First-principles data

Calculations on MgNiF6 [R-3m] with r²SCAN+U+rVV10 (remark: elastically unstable) yield an elastic constant (C11) of 24.4 GPa, an elastic constant (C12) of 9.0 GPa, an elastic constant (C13) of 20.9 GPa, an elastic constant (C33) of 190 GPa, an elastic constant (C44) of 14.8 GPa and an elastic constant (C14) of -13.5 GPa.
Calculations on NaCuF3 [P2_1/c] with r²SCAN+U yield a net magnetic moment of 0.0 μB per atom.
Calculations on Zr4RuBi2 [I4/mcm] with r²SCAN yield a magnetisation of 0.063 T and a spin polarisation at Fermi level of -51 %.
With r²SCAN+rVV10, we obtain for CsRbSrI4 [I4mm] an electron density of states mass of 0.46 m_e, an effective density of conduction states at 300 K of 7.8e+18 per cm³, a distance to the next conduction band of 0.01 eV, a hole mass of 2.8 m_e, a hole density of states mass of 4.0 m_e and an effective density of valence states at 300 K of 2e+20 per cm³.
Calculations on Hf5CuSb3 [P63/mcm] with r²SCAN yield an interband ε2 (3 eV) of 13 and an interband ε2 (5 eV) of 12.
With r²SCAN, we obtain for NaLiCu2Cl4 [I-42m] a field gradient Vzz (Cl) of 6.78 ×10²¹ V/m², a field gradient's asymmetry (Cl) of 0.83, a quadrupole coupling size (Cl) of 13.4 MHz and a highest NQR line (Cl) of 7.42 MHz.
With r²SCAN+rVV10, we obtain for K2(O2)Cl2 [P-3m1] a volume of 26 Å³ per atom.
With r²SCAN, we obtain for Cu2MnSnTe2S2 [C2] an electron mass (at 14° from a) of 0.14 m_e, an electron mass (along b) of 0.21 m_e and an electron mass (at 14° from the normal to the ab plane) of 0.29 m_e.